Simulation summary

r2SCAN+rVV10 with HSE06 band edges run on hexagonal MoS₂(0001) covered by SrCl₂(111), coincidence cell 2 finished: valence band offset Ev(SrCl₂) − Ev(MoS₂) = -2.50 eV, conduction band offset Ec(SrCl₂) − Ec(MoS₂) = 2.70 eV
r2SCAN+rVV10 with HSE06 band edges run on RbN₃(101) covered by ZrSiO₄(110) finished: valence band offset Ev(ZrSiO₄) − Ev(RbN₃) = -1.59 eV, conduction band offset Ec(ZrSiO₄) − Ec(RbN₃) = -0.659 eV
r2SCAN+rVV10 with HSE06 band edges run on BiOBr(001) covered by LiF(100), coincidence cell 2 finished: valence band offset Ev(LiF) − Ev(BiOBr) = -1.84 eV, conduction band offset Ec(LiF) − Ec(BiOBr) = 7.22 eV
r2SCAN+rVV10 with HSE06 band edges run on Pnma LaInO3(001) on Fm-3m PbS(110) finished: valence band offset Ev(LaInO₃) − Ev(PbS) = -2.48 eV, conduction band offset Ec(LaInO₃) − Ec(PbS) = 1.43 eV
r2SCAN+rVV10 with HSE06 band edges run on RbO(011) covered by RbCl(100) finished: valence band offset Ev(RbCl) − Ev(RbO) = -3.76 eV, conduction band offset Ec(RbCl) − Ec(RbO) = -0.963 eV
r2SCAN+rVV10 with HSE06 band edges run on P-3m1 La2O3(0001) on R-3m TlErS2(0001) (remark: 4f levels left out) finished: valence band offset Ev(La₂O₃) − Ev(TlErS₂) = -2.30 eV, conduction band offset Ec(La₂O₃) − Ec(TlErS₂) = 1.16 eV
r2SCAN+rVV10 with HSE06 band edges run on Si₃Ge(112) [diamond structure (110)] covered by cubic GaN(110) finished: valence band offset Ev(GaN) − Ev(Si₃Ge) = -2.16 eV, conduction band offset Ec(GaN) − Ec(Si₃Ge) = 0.0152 eV
r2SCAN+rVV10 with HSE06 band edges run on Fm-3m NaI(100) on R-3m RbLaSe2(10-14) finished: valence band offset Ev(NaI) − Ev(RbLaSe₂) = -0.676 eV, conduction band offset Ec(NaI) − Ec(RbLaSe₂) = 0.922 eV